When the 197Au Mössbauer spectrum of AuGaAl (space group P42/mmc) is calculated with r²SCAN, the Au quadrupole splitting is -0.44 mm/s, the V_zz(Au) is -3.76 ×10²¹ V/m² and the Au-site field-gradient asymmetry parameter is 0.77. We ran r2SCAN with HSE06 band edges on hafnium incorporated on the tantalum sublattice in Ta2O5 (tantalum pentoxide) (space group Cm) (site 2a at 0.48 0 0.45, in the growth that favours it most) and found that its energy of defect formation with the Fermi level at the gap centre is 0.50 eV. We ran r2SCAN+rVV10 on C7H6AuCl3N2 (space group Cc) and found that its V_zz(Au) is 7.60 ×10²¹ V/m², its Au-site field-gradient asymmetry parameter is 0.46, its magnitude of e²qQ/h at the Au site is 101 MHz and its frequency of the uppermost Au NQR line is 52.0 MHz. We ran r2SCAN+U on BaEu2CoO5 (space group Immm) and found that its average QTAIM charge of Ba is 1.55 e, its average QTAIM charge of Eu is 1.94 e, its average QTAIM charge of Co is 1.39 e and its average QTAIM charge of O is -1.37 e. When Na3Gd(CO3)3 (space group Ama2) (at 300 K) is calculated with r²SCAN, the κ_L is 1.2 W m-1 K-1, the k_L (no isotope scattering) is 1.2 W m-1 K-1, the phonon thermal conductivity for a grain size of 100 nm is 1.1 W m-1 K-1, the lattice thermal diffusivity α_L is 0.53 mm²/s and the heat-capacity-weighted anharmonic phonon linewidth as a percentage of frequency is 4.4. We ran HSE06 on a nitrogen monovacancy in Y5ScN6 (space group C2/m) (site 8j at 0.24 0.34 0.75) and found that its triple donor level (2+/3+) above E_v is 0.30 eV and its triple donor level (2+/3+) below E_c is 0.76 eV. We ran r²SCAN on Ca8In2Bi (space group Immm) and found that its V_zz(In) is -7.26 ×10²¹ V/m², its In-site field-gradient asymmetry parameter is 0.16, its magnitude of e²qQ/h at the In site is 136 MHz, its frequency of the uppermost In NQR line is 22.5 MHz, its V_zz(Bi) is -27.3 ×10²¹ V/m² and its Bi-site field-gradient asymmetry parameter is 0.96. We ran r2SCAN with HSE06 band edges on a molybdenum monovacancy in double perovskite Ba2MgMoO6 and found that its triple donor level (2+/3+) above E_v is 1.50 eV, its triple donor level (2+/3+) below E_c is 1.96 eV, its double donor level (+/2+) above E_v is 1.63 eV and its double donor level (+/2+) below E_c is 1.83 eV.